First-principles data

SrMgGe2O6 (C2/c) by r2SCAN shifted to the HSE06 gap -> index of refraction at 589 nm along a principal axis tilted 10° from a 1.67, n (E ∥ b, λ = 589 nm) 1.69, 589 nm refractive index for polarization 10° off the c-axis 1.71
monoclinic ZnCoY2 (P2_1/m, no. 11) by r2SCAN -> number of 4d electrons per yttrium atom in filled states 2.2, Y 4d-band center vs. E_F (occupied states) -1.64 eV, number of 3d electrons per cobalt atom in filled states 7.9, Co 3d-band center vs. E_F (occupied states) -1.78 eV, number of 3d electrons per zinc atom in filled states 9.9, Zn 3d-band center vs. E_F (occupied states) -7.40 eV
C11H14N4O2 (P1) by r2SCAN+rVV10 -> average Bader volume of C 9.3 Å^3, average Bader volume of H 6.0 Å^3, average Bader volume of O 13.2 Å^3, average Bader volume of N 14.5 Å^3
tetragonal Ag2CaGeSi (I4mm, no. 107) by r2SCAN -> average volume per atom 20 Å3/atom
FrBH4 (F-43m) by r2SCAN -> ΔE(VB1–VB2) 0.00 eV
monoclinic Sc6SeS3 (P2_1/m, no. 11) by r2SCAN -> unscreened plasma frequency 1.75 eV, root-mean-square Fermi velocity 2.25 ×10⁵ m/s, product of electrical resistivity ρ and carrier mean free path λ 38.5 ×10⁻¹⁶ Ω m², smallest principal plasma frequency 1.47 eV, max. plasma freq. 2.00 eV, resistivity × MFP along the best axis 31.3 ×10⁻¹⁶ Ω m²
rhombohedral TaLi7O6 (R3, no. 146) by r2SCAN -> shear modulus μ 64.2 GPa, modulus of elasticity 160 GPa, Poisson ratio 0.24, calculated density 4.22 g/cm3, bulk modulus B 103 GPa, universal anisotropy index A^U 0.39
tetragonal ZnFeZr4 (P4/mcc, no. 124) by r2SCAN -> DOS at E_F 1.04 per eV per atom
monoclinic PaThRb2Te4 (P2/m, no. 10) by r2SCAN+rVV10 -> density of states at the Fermi level with spin-orbit coupling 0.54 per eV per atom
monoclinic WCaBO5 (C2/c, no. 15) by r2SCAN+U -> average Bader volume of Ca 11.8 Å^3, average Bader volume of W 9.5 Å^3, average Bader volume of B 1.2 Å^3, average Bader volume of O 12.9 Å^3
monoclinic IrMg3Si3 (C2/m, no. 12), iridium-193 Mössbauer spectra by r2SCAN -> isomer shift (IS) at the Ir site relative to Ir metal 0.73 mm/s
orthorhombic IrRhO4 (Cmmm, no. 65) by r2SCAN -> unscreened plasma frequency 2.79 eV, root-mean-square Fermi velocity 2.62 ×10⁵ m/s, product of electrical resistivity ρ and carrier mean free path λ 17.6 ×10⁻¹⁶ Ω m², smallest principal plasma frequency 2.65 eV, max. plasma freq. 2.86 eV, resistivity × MFP along the best axis 16.0 ×10⁻¹⁶ Ω m²
monoclinic MnTaP (P2_1/m, no. 11) by r2SCAN -> net spin magnetic moment including spin–orbit interaction 0.62 μB per formula unit
triclinic C16H32O4 (P-1, no. 2) by HSE06 -> calculated minimum direct band gap 6.50 eV, calculated fundamental gap including spin–orbit effects 6.48 eV
rhombohedral AlNb6Ti8 (R-3, no. 148) by r2SCAN -> Ti 3d partial density of states at the Fermi level per eV per Ti atom 0.98, Nb 4d partial density of states at the Fermi level per eV per Nb atom 0.73, Al 3p partial density of states at the Fermi level per eV per Al atom 0.14
orthorhombic Rb2S5 (P2_12_12_1, no. 19) by r2SCAN+rVV10 shifted to the HSE06 gap -> threshold energy for direct absorption of 1 per micrometer 2.82 eV, calculated absorption threshold measured from the band-gap energy 0.09 eV, threshold energy for direct absorption of 10 per micrometer 3.13 eV, coefficient of direct absorption for 589 nm light 0.00 per μm, maximum theoretical PV efficiency for a 0.5-micrometer-thick absorber (direct absorption only) 6.6 %